| Formula | Symmetry | Theory | Remark | Computed E_g [eV] | experiment |
|---|---|---|---|---|---|
| Fe7GaNi8 | I4/mmm | r2SCAN | - | 0.0 | - |
| Ga3HfIr2Ru2 | P-4m2 | r2SCAN+rVV10 | - | 0.0 | - |
| Be2Ni3O8 | R-3m | r2SCAN+U+rVV10 | - | 0.4 | - |
| AsCrHfO6 | P-31c | r2SCAN+U | - | 2.7 | - |
| BeCdZn2P4 | Pc | HSE06 with spin-orbit coupling | - | 1.2 | - |
| Ge2InO6 | P-31m | r2SCAN+rVV10 | - | 0.3 | - |
| CdSb2Zn | P21/c | HSE06 | - | 0.5 | - |
| RhIr2 | Pnma | HSE06 | - | 0.0 | - |
| AlAs3Ga2 | C2 | HSEsol | - | 1.9 | - |
| CaS3Sn | Pnma | HSE06+D3 | - | 1.5 | CaS3Sn (orthorhombic, Pnma): band gap 1.72 eV (film) |
| Ca4PbTe5 | R-3m | HSE06 | - | 2.2 | - |
| AlO2Tl | R32 | r2SCAN+rVV10 | - | 2.9 | - |
| GeO4Ti | P21212 | HSE06 | - | 3.8 | - |
| KNbSe2 | P-6m2 | HSE06 | - | 1.1 | - |
| Mg2Ga2(CN2)5 | C2/c | r2SCANh | - | 4.2 | - |
| ZrTeSe2 | Pnma | HSE06 | - | 0.6 | - |
| GeO6Sn2 | P42/mnm | r2SCAN | - | 1.8 | - |
| GeSbTe4Y | Pnma | r2SCAN | - | 0.7 | - |
| Co3O6Y | C2/c | HSE06 | - | 4.2 | - |
| Al2F7In | Pmc21 | an optimally tuned hybrid with spin-orbit coupling | - | 3.3 | - |
| AtBr (astatine monobromide) | Cmc21 | HSE06 | - | 1.5 | - |
| CdF5InOZn | Pc | HSE06 | - | 3.8 | - |
| B2BeS4 | I-42m | HSE06 | - | 2.7 | - |
| Hf3O16Si4Ti | P-4m2 | HSE06 | - | 4.2 | - |
| zinc blende ZnPo | - | HSE06 | without spin-orbit coupling | 0.5 | - |
| β-iron disilicide | - | HSE06 | - | 1.6 | band gap 0.87 eV (direct, optical absorption) |
| AgMo9NaSe11Tl2 | P-1 | HSE06 | - | 1.5 | - |
| Ga2Ge2O7 | P2/m | r2SCAN | - | 2.6 | - |
| AgAu2Na3Se3 | C2/m | r2SCANh | - | 2.8 | - |
| AgI2Tl | I4/mcm | DD-RSH-CAM with spin-orbit coupling | - | 2.1 | - |
| Mo3O7F2 | Ama2 | r2SCAN | - | 0.0 | - |
| Hf2TiO6 | Pbcn | G0W0 with spin-orbit coupling | - | 5.4 | - |